Calculated properties

rev-vdW-DF2 predicts that FePS3 [C2/m] (-1.2% biaxial strain parallel to (001)) (remark: not the ground state) has a longest distance from S to its first shell of neighbours of 2.057 Å and a strain normal to the (001) plane of 0.663 %.
LDA predicts that Fe2PtPdNi8 [Pm] (-4.5% uniaxial strain along [001]) has a density of states within about 0.4 eV of the Fermi level of 1.136 states/eV per atom, a spin polarisation near the Fermi level of -51.52 % and a largest spin moment on one atom of 2.843 μB.
r²SCAN gives Na3As [Fm-3m] (-1.5% uniaxial strain along [110]) (remark: without LO-TO splitting) a highest zone-center phonon frequency of 189 cm-1.
MACE-MPA-0 (machine-learned potential) gives ZrTaB2 [P4/mmm] an elastic constant C44 of 99.84 GPa, a Poisson's ratio (Hill average) of 0.254, a longitudinal speed of sound in a polycrystal of 6.605 km/s, a transverse speed of sound in a polycrystal of 3.791 km/s and an elastic Debye temperature of 527.8 K.